Simulation summary

Within HSE06, the (11-20) surface of Mg2Pb3S4Se [R-3m] (8.0 Å film) (remark: doubtful: the cells may differ in a second way, such as a distortion that only some of them made, so their differences needn't come from the stated change) is found to have a computed min. direct gap of 2.436 eV.